Simulation summary

CaTeF6 (space group C2/m) was studied in PBEsol, where its orientationally averaged electronic relative permittivity εr,∞ equals 2.225 and its direction-averaged n(0) equals 1.492.